{"formula": "monoclinic HfO2", "case": "Zr replacing Hf, ground-state configuration in each charge state", "xc": "HSE", "remark": "not checked against measurements", "transition level above valence band (0/-1) [eV]": 5.58, "pressure coefficient of the transition level's height above the valence band (0/-1) [meV/GPa]": 18, "pressure coefficient of the transition level's depth below the conduction band (0/-1) [meV/GPa]": -18}
{"formula": "4H-SiC", "case": "vanadium replacing Si, at the k site of Si, total magnetic moment 0 μ_B for q = +1 and 1 μ_B for q = 0", "xc": "HSE", "transition level above valence band (+1/0) [eV]": 1.06, "transition level below conduction band (+1/0) [eV]": 2.08}